DFT results

clean NiSi(010) (Pnma setting, b the shortest axis), C atom (bonded to 2 H, C and S) of intact adsorbed EtSH, surface coverage 0.89 nm⁻²
functional: r²SCAN on r²SCAN+rVV10 geometries
remark: the thin slab distorts; the surface is metastable, as it has a lower form; at best metastable, as a reacted form is lower
ground-state Bader charge of C: -0.05 e
atoms-in-molecules (AIM) charge on C with the core vacancy present and its charge counted: -1.08 e
screening electrons gained by the adsorbate with the core hole (Bader count, which overstates charge transfer): 0.54

the gas-phase reaction MoO2(acac)2 → MoO2(CH3C(O)CHC(CH2)O) + Hacac, Hacac: acetylacetone (enol), acac: acetylacetonate
functional: transition-state theory on r²SCAN-D4//PBE0-D3(BJ) with Lindemann falloff
remark: the same calculation in ωB97M-V missed its lab check on main-group rates; the saddle lies below the separated products
log10 of the rate coefficient in s⁻¹ at 300 °C with N2 as bath gas at 100 Pa: -2.7

wurtzite GaN (space group P6_3mc), Li substituting for Ga (LiGa), [defect] = 1×10²⁰ cm⁻³, q = -2, ignoring scattering from mobile carriers
functional: HSE06 (partly with r²SCAN force constants) + T-matrix and Boltzmann transport
remark: the same calculation in r2SCAN missed its lab check on dopants that give free carriers; the defect's scattering is probably a little low
κ_L (⊥ c, 300 K): 138 W/(m K)
c-axis lattice thermal conductivity κ_L at 300 K: 131 W/(m K)

clean Ru(0001), reaction Hf(NMe2)4 → Hf(NMe2)3* + NMe2* (Hf(NMe2)4 = tetrakis(dimethylamido)hafnium) at a full inhibitor layer of 3-hexyne (bound by hexyne → C6H9* + ½ H2; 3.2 per nm²), less one molecule per cell,, 1.57 nm² supercell, gas pressure 10 Pa
functional: transition-state theory on r²SCAN+rVV10
remark: not checked against measurements; from a constrained structure, not a true saddle; the final products' energy is unknown; with estimated vibrations
common logarithm of the net per-site reaction rate in s⁻¹ at 150 °C, competition from other reactions ignored: -21.1
common logarithm of the net per-site reaction rate in s⁻¹ at 250 °C, competition from other reactions ignored: -18.4
common logarithm of the net per-site reaction rate in s⁻¹ at 350 °C, competition from other reactions ignored: -16.5

the reaction PH3* → PH2* + H* on Al/Co-terminated CoAl(110)
functional: optB88-vdW//rev-vdW-DF2
remark: not checked against measurements
ΔE of reaction with adsorbates at infinite separation: -0.99 eV

two-atom system of uncharged Al and Ca in free space, lowest electronic state found, relative to the separated-atom limit
functional: scalar-relativistic CCSD(T)
remark: not checked against measurements
pair interaction energy at an interatomic distance of 0.15 Å: 9324.6 eV
pair interaction energy at an interatomic distance of 0.2 Å: 5358.9 eV
pair interaction energy at an interatomic distance of 0.25 Å: 3369.4 eV
pair interaction energy at an interatomic distance of 0.3 Å: 2291.6 eV
pair interaction energy at an interatomic distance of 0.4 Å: 1185.6 eV
pair interaction energy at an interatomic distance of 0.45 Å: 856.0 eV

gaseous WOBr, name: bromooxotungsten
functional: PBE0-D3(BJ)//ωB97X-D3(BJ)
remark: not checked against measurements; a ground state's spin is unsure
electron affinity E(optimized neutral) − E(optimized anion): 1.68 eV
E(neutral) − E(anion) at the anion's equilibrium geometry: 1.80 eV

rock-salt MgO, (001) film clamped to the lattice of NbN, space group I4/mmm, pseudocubic axes a ≤ b
functional: PBEsol on r²SCAN+rVV10 geometries
remark: not checked against measurements
average magnesium Born charge along a: 2.01 e
mean Mg BEC along b: 2.01 e
mean Z*_cc(Mg): 1.94 e
average oxygen Born charge along a: -2.01 e
mean O BEC along b: -2.01 e
mean Z*_cc(O): -1.94 e